{"formula": "cubic FrRbKAs", "sg": "F-43m, No. 216", "xc": "DFT-r2SCAN", "bulk modulus [GPa]": 15}
{"formula": "monoclinic Ga2Sn2O3", "sg": "P2/m, No. 10", "xc": "r2SCAN+rVV10", "density ρ [g/cm³]": 6.14, "energy relative to competing phases [meV atom⁻¹]": 172, "E_coh per atom [eV per atom]": 4.44, "D(EF) [per eV per atom]": 0.12}
{"formula": "rhombohedral Zr2Ti6CrMn6Fe9", "sg": "R-3m, No. 166", "case": "(10-11) face", "xc": "DFT-r2SCAN", "surface energy per unit area [J/m^2]": 2.5}
{"formula": "tetragonal SrV4N4", "sg": "I4/m, No. 87", "case": "double counting: fixed, bands: r2scan, kelvin: 600", "xc": "r2SCAN+DMFT at 600 K with a fixed double counting, paramagnetic", "charge gap of the paramagnetic DMFT solution [eV]": 0.0, "DMFT mass enhancement": 1.25, "DMFT-calculated electronic heat capacity coefficient per f.u. [mJ/(mol K²)]": 16.7, "max. long-lived local moment mz (DMFT, PM phase) [μB]": 0.19, "highest DMFT-calculated instantaneous local moment along the quantization axis [μB]": 1.75}
{"formula": "Mo7N24", "sg": "Im-3m", "xc": "DFT-r2SCAN", "magnetization M [Bohr magnetons per atom]": 0.0}
{"formula": "TiIrO4", "sg": "Cmmm", "xc": "DFT-r2SCAN", "E_f [eV per atom]": -2.1}
{"formula": "TaCo3B2", "sg": "P63/mmc", "xc": "DFT-r2SCAN", "density ρ [g/cm³]": 10.93, "energy relative to competing phases [meV atom⁻¹]": 42, "E_coh per atom [eV per atom]": 6.13, "D(EF) [per eV per atom]": 0.49}
{"formula": "rhombohedral zinc nitride (Zn3N2)", "sg": "R-3m, No. 166", "xc": "DFT-r2SCAN", "E_f [eV per atom]": 0.0, "experiment": "Zn3N2 (cubic, Ia-3): formation enthalpy = -23 kJ/mol"}
{"formula": "orthorhombic LaCo4Ru", "sg": "Cmmm, No. 65", "case": "(110) face", "xc": "DFT-PBEsol", "WF [eV]": 2.8}
{"formula": "tetragonal CuCoB2O5", "sg": "P42/mcm, No. 132", "xc": "r2SCAN+U", "E_f [eV per atom]": -1.8}
{"formula": "PbMg2O4", "sg": "Imma", "xc": "DFT-HSE06", "calculated Eg (direct) [eV]": 1.69}
{"formula": "orthorhombic YMn2GeC", "sg": "Cmcm, No. 63", "xc": "DFT-r2SCAN", "bulk modulus [GPa]": 98}
{"formula": "CsCl-type PdAl", "xc": "DFT-r2SCAN", "density ρ [g/cm³]": 7.80, "E_coh per atom [eV per atom]": 4.74, "D(EF) [per eV per atom]": 0.297, "experiment": "density = 7.812 g/cm³ (cubic, phase stable above 1128 K, X-ray)"}
{"formula": "triclinic TaRh3Ge3", "sg": "P1, No. 1", "xc": "DFT-r2SCAN", "E_f [eV per atom]": -0.5}
{"formula": "tetragonal Rh2VO6", "sg": "P42/mnm, No. 136", "xc": "DFT-r2SCAN", "bulk modulus [GPa]": 259}
{"formula": "cubic Li6MgI8", "sg": "Fm-3m, No. 225", "xc": "DFT-r2SCAN", "shear modulus [GPa]": 12, "elastic modulus [GPa]": 30}
{"formula": "tetragonal Ti3N", "sg": "P42/mnm, No. 136", "xc": "DFT-r2SCAN", "E_f [eV per atom]": -1.1}
{"formula": "monoclinic Ti3Te7", "sg": "C2/m, No. 12", "xc": "r2SCAN+rVV10", "average volume per atom [Å³/atom]": 29}
{"formula": "Fe2AlO4 spinel", "sg": "Fd-3m", "xc": "r2SCAN+U", "remark": "not an altermagnet", "current spin polarization along the optimal direction [%]": 0.00, "maximum altermagnetic spin splitting [eV]": 0.00, "mean altermagnetic band splitting [eV]": 0.000}
{"formula": "monoclinic Co3B7O13Br", "sg": "Cc, No. 9", "xc": "DFT-HSE06", "calculated Eg (direct) [eV]": 4.64}
{"formula": "monoclinic FePdSb4", "sg": "P21/c, No. 14", "case": "double counting: fixed, bands: r2scan, kelvin: 600", "xc": "r2SCAN+DMFT at 600 K with a fixed double counting, paramagnetic", "charge gap of the paramagnetic DMFT solution [eV]": 0.0, "max. long-lived local moment mz (DMFT, PM phase) [μB]": 1.39, "highest DMFT-calculated instantaneous local moment along the quantization axis [μB]": 2.03}
{"formula": "Fe5Si3", "sg": "Cmmm", "case": "(110) surface", "xc": "DFT-r2SCAN", "surface energy per unit area [J/m^2]": 2.0}
{"formula": "V4CoC4", "sg": "I4/mmm", "xc": "DFT-r2SCAN", "magnetization M [Bohr magnetons per atom]": 0.2}
{"formula": "tetragonal Cu3Pt2AlIr6S16", "sg": "I-42m, No. 121", "case": "(100) face", "xc": "DFT-r2SCAN", "valence band maximum below the vacuum level [eV]": 5.0}
{"formula": "triclinic Ba3Zn3N4", "sg": "P1, No. 1", "case": "spin polarisation off", "xc": "DFT-r2SCAN", "average volume per atom [Å³/atom]": 21}
{"formula": "rhombohedral Nb2FeCo", "sg": "R-3m, No. 166", "xc": "DFT-r2SCAN", "density ρ [g/cm³]": 8.64, "energy relative to competing phases [meV atom⁻¹]": 59, "E_coh per atom [eV per atom]": 5.61, "D(EF) [per eV per atom]": 0.80}
{"formula": "HfS2", "sg": "P63/mmc", "xc": "r2SCAN+rVV10", "shear modulus [GPa]": 22, "elastic modulus [GPa]": 56}
{"formula": "tetragonal iron(II) oxide (FeO)", "sg": "I-4m2, No. 119", "case": "double counting: following, bands: pbesol, kelvin: 600", "xc": "PBEsol+DMFT at 600 K", "proportion of states on the magnetic ions at that gap's poorer edge [%]": 0.00}
{"formula": "monoclinic Be2B2O5", "sg": "C2, No. 5", "xc": "DFT-HSE06", "calculated band-gap energy [eV]": 8.0}
{"formula": "Na3AgPdPtSe4", "sg": "Pmn21", "xc": "DFT-HSE06", "calculated band-gap energy [eV]": 1.2}
{"formula": "rock salt silver bromide", "sg": "Fm-3m, No. 225", "xc": "DFT-r2SCAN", "density ρ [g/cm³]": 6.44, "energy relative to competing phases [meV atom⁻¹]": -54, "E_coh per atom [eV per atom]": 2.56, "experiment": "density = 6.473 g/cm³ (bromyrite, 298 K), cohesive energy = 119 kcal/mol, or 2.58 eV per atom (six-coordinate structure)"}
{"formula": "monoclinic Li5N", "sg": "C2/c, No. 15", "xc": "DFT-r2SCAN", "E_f [eV per atom]": -0.3}